First-principles data

Formula & System & Method & Remark & Result \\
\hline
amorphous GaZnO_x (Ga/Zn = 5/1) & Ga atom (bonded to 4 O; 3.01 Å from the defect) at interstitial H (charge -1; as H on metal; nearest metals Ga at 1.6 Å, Ga at 2.1 Å, Ga at 2.5 Å, Ga at 3.0 Å and Ga at 3.7 Å) & LAK on r2SCAN geometries & such values missed their lab check; a learned potential made the glass; usually not the lowest form at this charge; includes a lasting rearrangement of the glass & NQCC C_Q for Ga-71 9.6 MHz \\
amorphous InGaO_x (In/Ga = 1/2) & Ga atom (bonded to 5 O; 2.83 Å from the defect) at an O vacancy (charge 0; the missing O was bonded to 1 In and 2 Ga; nearest metals Ga at 1.2 Å, In at 2.2 Å, Ga at 2.6 Å, Ga at 2.8 Å and Ga at 3.5 Å) & r2SCAN & such values missed their lab check; a learned potential made the glass; the sign means little, as η is near 1 & NQCC C_Q for Ga-71 -12.3 MHz; electric field gradient asymmetry parameter 0.93 \\
amorphous InGaZnO$_4$ quenched at 3 K/ps & Ga atom (bonded to 4 O; 3.52 Å from the defect) at interstitial H (charge +1; as a hydroxyl; nearest metals Ga at 2.4 Å, Zn at 2.5 Å, In at 2.9 Å, Zn at 3.0 Å and Ga at 3.3 Å) & HSE06 on r2SCAN geometries & such values missed their lab check; a learned potential made the glass; the sign means little, as η is near 1 & NQCC C_Q for Ga-71 13.4 MHz \\
amorphous Ga-Zn oxide (Ga:Zn = 1:1) & Ga atom (bonded to 4 O; 3.09 Å from the defect) at an O vacancy (charge 0; the missing O was bonded to 2 Ga and 1 Zn; nearest metals Zn at 1.4 Å, Ga at 1.7 Å, Ga at 3.0 Å, Ga at 3.1 Å and Ga at 3.4 Å) & LAK on r2SCAN geometries & such values missed their lab check; a learned potential made the glass & NQCC C_Q for Ga-71 20.8 MHz \\
amorphous In-Ga oxide (In:Ga = 1:5) & Ga atom (bonded to 4 O; 3.61 Å from the defect) at an O vacancy (charge +2; the missing O was bonded to 1 In and 2 Ga; nearest metals Ga at 2.1 Å, Ga at 2.4 Å, In at 2.5 Å, Ga at 3.6 Å and Ga at 3.6 Å) & LAK on r2SCAN geometries & such values missed their lab check; a learned potential made the glass; includes a lasting rearrangement of the glass & NQCC C_Q for Ga-71 -21.7 MHz \\
amorphous phase of In-Ga-Zn-O with 1:4:1 cation stoichiometry & Ga atom (bonded to 4 O at 1.86 to 1.87 Å), pristine, quenched model 4 & r2SCAN with semicore states & such values missed their lab check; a learned potential made the glass & NQCC C_Q for Ga-71 12.3 MHz \\
amorphous phase of In-Ga-Zn-O with 2:3:1 cation stoichiometry & Ga atom (bonded to 4 O; 2.95 Å from the defect) at interstitial H (charge -1; as a hydroxyl; nearest metals Ga at 2.3 Å, In at 2.8 Å, In at 2.8 Å, In at 2.9 Å and Ga at 2.9 Å) & r2SCAN & such values missed their lab check; a learned potential made the glass; metals trap two of the electrons, and in HSE06 such forms are almost never as stable as charge +1; includes a lasting rearrangement of the glass & NQCC C_Q for Ga-71 13.9 MHz; electric field gradient asymmetry parameter 0.32 \\
a-Ga$_2$O$_3$ & Ga atom (bonded to 5 O at 1.87 to 2.09 Å) (the higher in coupling of 2 such), pristine, quenched model 6 & r2SCAN with semicore states & such values missed their lab check; a learned potential made the glass & NQCC C_Q for Ga-71 23.9 MHz \\